SevenNet-l3i5 (machine-learned potential) predicts that InPdNi$_{2}$ (space group P4/mmm, #123) has a lowest optical phonon frequency at Γ (imaginary shown as negative) of 112.6 1/cm.